| Crystal | System | Method | Remark | Surface energy per unit area (mean of both faces) [J m⁻²] | E − E(bulk monoclinic P21/c) [meV per cation] | Vacuum level difference between the polar faces (positive minus negative) [eV] |
|---|---|---|---|---|---|---|
| polar o-phase (Pca21) Hf0.5Zr0.5O2 (001) film with 3 layers of metal ions and vacuum on both sides | P along c, Hf and Zr ordered on alternate planes, 1×2 in-plane supercell, transfer of 1 O²⁻ per 53 Å² from the negative side to the positive side | r2SCAN on r2SCAN+rVV10 geometries | not checked against measurements; it may have no barrier to the lower form; only metastable | 1.99 | 1151.5 | 0.76 |